DFT results

When Sr<sub>4</sub>PdAu<sub>7</sub>Sn<sub>2</sub>Ge<sub>6</sub> (space group I-42m, No. 121) is calculated with SG4 (remark: doubtful: it includes the strain energy of another functional's geometry), the excess enthalpy over a mechanical mixture of P-4m2 Sr<sub>2</sub>Pd<sub>4</sub>SnGe<sub>3</sub> and P-4m2 Sr<sub>2</sub>Au<sub>4</sub>SnGe<sub>3</sub> is -0.591 meV atom⁻¹.